Simulation summary

* rhombohedral ZrSi₄N₅ in R-3m, no. 166: AM05 (remark: doubtful: it includes the strain energy of another functional's geometry) enthalpy of formation -0.5 eV/atom
* sinoite (Si₂N₂O): LDA (remark: doubtful: it includes the strain energy of another functional's geometry) enthalpy of formation -1.9 eV/atom [measured: formation enthalpy = -925 kJ/mol, or -1.917 eV/atom (sinoite, 298.15 K)]